First-principles data

| formula | space group | system | method | result |
|---|---|---|---|---|
| Ta2Si | I4/mcm | +0.5% biaxial strain in the (001) plane | DFT (PBE) | mean density of states in a window of roughly ±0.2 eV centred on EF 0.557 states/eV per atom |
| GaAl4BN6 | P3m1 | - | PET-OMat-S (machine-learned potential) | bulk modulus B0 200 GPa |
| CsNaPb2Br6 | P4/mmm, #123 | - | rSCAN | calculated band gap 1.86 eV |
| In2Al4N3Sb3 | P3m1, #156 | at 6 GPa | r²SCAN+rVV10 | volume change -6.617 % |